DFT results

HSE06 (partly with r2SCAN force constants) + T-matrix and Boltzmann transport run on zinc-blende SiC, Na_C defect, q = +3, Na relaxed off-site, no electron–phonon scattering, defect density 1e20 cm⁻³ (remark: the same calculation in r2SCAN missed its lab check on dopants that give free carriers; the defect's scattering is probably a little low; from a small supercell, whose images affect the defect strongly; rough, as an atom is too loosely held to be harmonic) finished: mean phonon scattering rate at 2 THz due solely to defect-induced IFC changes = 610 ns⁻¹, mean phonon scattering rate at 3 THz due solely to defect-induced IFC changes = 37 ns⁻¹, mean phonon scattering rate at 4 THz due solely to defect-induced IFC changes = 22 ns⁻¹, mean phonon scattering rate at 6 THz due solely to defect-induced IFC changes = 77 ns⁻¹, mean phonon scattering rate at 8 THz due solely to defect-induced IFC changes = 150 ns⁻¹, mean phonon scattering rate at 12 THz due solely to defect-induced IFC changes = 150 ns⁻¹